Relaxed structures from a DFT study of the etch step COF2(g) → COF (on 1 As) + F (on 1 In) (COF2 breaking its C-F bond) on bare In0.5Ga0.5As(110)

They can include metastable forms, forms that only their symmetry keeps from distorting, and reference structures, such as a clean host or a free molecule. Many lattices were held, and may come from another functional. Learned potentials proposed many of the starting structures, and made any amorphous part.

A slab (30 As, 1 C, 2 F, 15 Ga, 15 In and 1 O atoms), relaxed in r2SCAN+rVV10 with the first 24 atoms held:
64
Lattice="10.1604 0 0 -0.0606 14.3474 0 0 0 25" pbc="T T F"
As 9.29 2.441 6
As 2.495 7.223 6.001
As 5.863 12.005 6.002
As 2.868 0.101 6.187
As 6.235 4.884 6.186
As 9.6 9.665 6.185
In 0.324 0.246 6.726
In 3.692 5.027 6.726
In 7.057 9.808 6.729
Ga 7.025 2.679 6.833
Ga 0.23 7.46 6.834
Ga 3.598 12.243 6.835
As 5.894 1.146 8.337
In 0.028 3.471 8.277
As 9.26 5.927 8.338
In 3.393 8.253 8.278
As 2.467 10.711 8.339
In 6.761 13.036 8.279
Ga 3.418 1.101 8.382
Ga 6.785 5.884 8.382
Ga -0.008 10.668 8.379
As 2.648 3.445 8.492
As 6.013 8.226 8.495
As 9.381 13.01 8.493
In 6.858 2.382 10.435
As 9.315 9.526 10.444
As 2.49 14.337 10.435
As 9.474 2.287 10.538
Ga 3.436 4.679 10.51
As 5.922 4.82 10.471
In 0.049 7.055 10.52
Ga 6.834 9.408 10.516
As 6.03 11.756 10.478
In 3.408 11.884 10.483
Ga 0.017 14.274 10.466
As 2.686 7.064 10.561
Ga 6.844 13.101 12.343
As 9.298 13.095 12.439
As 6.032 1.018 12.458
As 2.497 3.517 12.502
Ga 3.468 8.219 12.644
As 5.947 8.271 12.568
In 3.42 1.065 12.698
Ga 0.023 3.42 12.652
As 9.413 5.784 12.683
In 0.048 10.641 12.675
As 2.688 10.597 12.663
In 6.777 5.717 12.852
Ga 0.366 7.349 14.174
Ga 3.557 12.281 14.178
In 0.194 0.231 14.326
In 3.68 4.948 14.324
In 7.17 9.781 14.309
Ga 7.014 2.117 14.395
As 6.009 12.191 14.489
As 9.399 2.565 14.814
As 2.71 7.339 14.821
As 9.631 9.47 15.013
As 2.649 14.299 15.033
As 6.103 4.377 15.051
O 6.486 0.572 15.594
F 8.18 13.481 15.695
C 6.763 13.719 15.797
F 6.453 13.261 17.042

A slab (30 As, 1 C, 2 F, 15 Ga, 15 In and 1 O atoms), relaxed in r2SCAN+rVV10 with the first 24 atoms held:
64
Lattice="10.1604 0 0 -0.0606 14.3474 0 0 0 25" pbc="T T F"
As 9.29 2.441 6
As 2.495 7.223 6.001
As 5.863 12.005 6.002
As 2.868 0.101 6.187
As 6.235 4.884 6.186
As 9.6 9.665 6.185
In 0.324 0.246 6.726
In 3.692 5.027 6.726
In 7.057 9.808 6.729
Ga 7.025 2.679 6.833
Ga 0.23 7.46 6.834
Ga 3.598 12.243 6.835
As 5.894 1.146 8.337
In 0.028 3.471 8.277
As 9.26 5.927 8.338
In 3.393 8.253 8.278
As 2.467 10.711 8.339
In 6.761 13.036 8.279
Ga 3.418 1.101 8.382
Ga 6.785 5.884 8.382
Ga -0.008 10.668 8.379
As 2.648 3.445 8.492
As 6.013 8.226 8.495
As 9.381 13.01 8.493
As 2.556 0.001 10.443
As 5.927 4.78 10.447
As 9.308 9.524 10.44
In 6.848 2.324 10.477
As 9.472 2.285 10.542
Ga 3.442 4.666 10.507
In 0.053 7.054 10.515
Ga 6.832 9.454 10.49
As 6.028 11.808 10.508
In 3.403 11.896 10.481
Ga 0.016 14.276 10.466
As 2.688 7.05 10.55
Ga 6.901 13.136 12.393
As 9.331 13.147 12.449
As 2.517 3.498 12.503
As 5.922 8.296 12.506
As 6.028 1.041 12.599
Ga 3.441 8.22 12.626
As 2.622 10.575 12.621
In 3.385 1.027 12.75
Ga 0.047 3.382 12.667
In 6.808 5.8 12.741
As 9.442 5.763 12.669
In -0.019 10.671 12.677
Ga 7.127 2.496 14.214
Ga 0.36 7.347 14.159
Ga 3.435 12.232 14.173
In 3.68 4.993 14.273
In 7.196 9.631 14.329
As 5.927 11.981 14.398
In 0.051 0.03 14.617
As 9.46 2.543 14.841
As 2.703 7.355 14.812
As 6.137 4.589 15.006
As 9.648 9.458 15.028
As 2.626 14.261 15.057
F 9.098 13.052 15.735
O 6.514 0.071 15.817
C 6.426 13.233 15.868
F 6.614 12.572 17.018

A slab (30 As, 1 C, 2 F, 15 Ga, 15 In and 1 O atoms), relaxed in r2SCAN+rVV10 with the first 24 atoms held:
64
Lattice="10.1604 0 0 -0.0606 14.3474 0 0 0 25" pbc="T T F"
As 9.29 2.441 6
As 2.495 7.223 6.001
As 5.863 12.005 6.002
As 2.868 0.101 6.187
As 6.235 4.884 6.186
As 9.6 9.665 6.185
In 0.324 0.246 6.726
In 3.692 5.027 6.726
In 7.057 9.808 6.729
Ga 7.025 2.679 6.833
Ga 0.23 7.46 6.834
Ga 3.598 12.243 6.835
As 5.894 1.146 8.337
In 0.028 3.471 8.277
As 9.26 5.927 8.338
In 3.393 8.253 8.278
As 2.467 10.711 8.339
In 6.761 13.036 8.279
Ga 3.418 1.101 8.382
Ga 6.785 5.884 8.382
Ga -0.008 10.668 8.379
As 2.648 3.445 8.492
As 6.013 8.226 8.495
As 9.381 13.01 8.493
As 5.929 4.769 10.443
As 9.299 9.548 10.438
As 2.503 14.331 10.441
In 6.844 2.31 10.487
As 9.47 2.272 10.535
Ga 3.443 4.69 10.487
In 0.054 7.086 10.491
As 2.68 7.056 10.538
Ga 6.814 9.469 10.492
As 6.047 11.835 10.539
In 3.422 11.87 10.488
Ga 0.017 14.257 10.485
As 2.545 3.529 12.474
As 5.905 8.297 12.484
As 9.269 13.082 12.476
As 6.072 1.019 12.639
Ga 0.084 3.459 12.585
As 9.434 5.797 12.639
Ga 3.439 8.231 12.603
As 2.651 10.58 12.636
Ga 6.803 13.02 12.599
In 3.444 1.073 12.698
In 6.805 5.836 12.713
In 0.024 10.628 12.697
Ga 0.339 7.385 14.138
Ga 3.705 12.165 14.144
In 0.317 0.237 14.244
Ga 7.103 2.609 14.16
In 7.038 9.819 14.248
In 3.621 4.989 14.33
As 9.463 2.578 14.765
As 2.68 7.385 14.791
As 6.049 12.166 14.795
As 6.13 4.659 14.989
As 9.509 9.435 14.976
As 2.723 14.22 14.982
O 2.494 3.646 16.142
C 1.559 3.815 16.855
F 0.858 4.913 16.944
F 1.134 2.955 17.735

A slab (30 As, 1 C, 2 F, 15 Ga, 15 In and 1 O atoms), relaxed in r2SCAN+rVV10 with the first 24 atoms held:
64
Lattice="10.1604 0 0 -0.0606 14.3474 0 0 0 25" pbc="T T F"
As 9.29 2.441 6
As 2.495 7.223 6.001
As 5.863 12.005 6.002
As 2.868 0.101 6.187
As 6.235 4.884 6.186
As 9.6 9.665 6.185
In 0.324 0.246 6.726
In 3.692 5.027 6.726
In 7.057 9.808 6.729
Ga 7.025 2.679 6.833
Ga 0.23 7.46 6.834
Ga 3.598 12.243 6.835
As 5.894 1.146 8.337
In 0.028 3.471 8.277
As 9.26 5.927 8.338
In 3.393 8.253 8.278
As 2.467 10.711 8.339
In 6.761 13.036 8.279
Ga 3.418 1.101 8.382
Ga 6.785 5.884 8.382
Ga -0.008 10.668 8.379
As 2.648 3.445 8.492
As 6.013 8.226 8.495
As 9.381 13.01 8.493
As 5.929 4.767 10.442
As 9.298 9.55 10.44
As 2.501 14.328 10.439
In 6.847 2.307 10.487
As 9.472 2.274 10.539
Ga 3.444 4.691 10.481
In 0.055 7.089 10.489
As 2.681 7.058 10.54
Ga 6.812 9.472 10.49
As 6.048 11.837 10.541
In 3.421 11.869 10.49
Ga 0.015 14.257 10.488
As 2.543 3.527 12.459
As 5.905 8.297 12.484
As 9.276 13.089 12.485
As 6.072 1.017 12.636
Ga 0.081 3.456 12.598
As 9.437 5.796 12.635
Ga 3.439 8.231 12.61
As 2.653 10.581 12.643
Ga 6.811 13.023 12.598
In 3.446 1.073 12.69
In 6.809 5.837 12.708
In 0.025 10.63 12.699
Ga 7.123 2.601 14.148
Ga 0.337 7.378 14.139
Ga 3.711 12.165 14.15
In 7.041 9.818 14.246
In 0.313 0.262 14.252
In 3.636 4.992 14.291
As 9.467 2.602 14.792
As 2.677 7.369 14.797
As 6.055 12.166 14.795
As 6.134 4.649 14.979
As 9.511 9.432 14.976
As 2.724 14.223 14.976
O 2.538 3.495 16.039
C 2.567 3.39 17.218
F 1.988 2.445 17.9
F 3.181 4.2 18.038

A slab (30 As, 1 C, 2 F, 15 Ga, 15 In and 1 O atoms), relaxed in r2SCAN+rVV10 with the first 24 atoms held:
64
Lattice="10.1604 0 0 -0.0606 14.3474 0 0 0 25" pbc="T T F"
As 9.29 2.441 6
As 2.495 7.223 6.001
As 5.863 12.005 6.002
As 2.868 0.101 6.187
As 6.235 4.884 6.186
As 9.6 9.665 6.185
In 0.324 0.246 6.726
In 3.692 5.027 6.726
In 7.057 9.808 6.729
Ga 7.025 2.679 6.833
Ga 0.23 7.46 6.834
Ga 3.598 12.243 6.835
As 5.894 1.146 8.337
In 0.028 3.471 8.277
As 9.26 5.927 8.338
In 3.393 8.253 8.278
As 2.467 10.711 8.339
In 6.761 13.036 8.279
Ga 3.418 1.101 8.382
Ga 6.785 5.884 8.382
Ga -0.008 10.668 8.379
As 2.648 3.445 8.492
As 6.013 8.226 8.495
As 9.381 13.01 8.493
As 5.926 4.768 10.44
As 9.292 9.549 10.436
As 2.499 14.329 10.436
In 6.844 2.307 10.487
As 9.47 2.265 10.532
Ga 3.44 4.695 10.486
In 0.056 7.092 10.486
As 2.682 7.062 10.543
Ga 6.807 9.474 10.492
As 6.051 11.839 10.543
In 3.426 11.872 10.486
Ga 0.013 14.247 10.491
As 2.533 3.516 12.469
As 5.908 8.31 12.495
As 9.269 13.082 12.492
As 6.071 1.012 12.632
Ga 0.067 3.447 12.587
As 9.427 5.787 12.621
Ga 3.438 8.245 12.608
As 2.657 10.592 12.627
Ga 6.803 13.014 12.614
In 3.445 1.062 12.691
In 6.801 5.848 12.701
In 0.034 10.627 12.685
Ga 7.128 2.598 14.133
Ga 0.337 7.352 14.125
In 3.663 5.021 14.248
In 0.309 0.263 14.25
In 7.03 9.836 14.271
Ga 3.657 12.115 14.254
As 9.469 2.606 14.786
As 2.671 7.365 14.797
As 6.044 12.177 14.808
As 6.136 4.645 14.973
As 9.514 9.407 14.953
As 2.718 14.25 14.97
O 2.955 10.788 16.087
C 2.025 10.813 16.824
F 1.146 11.772 16.913
F 1.761 9.898 17.711
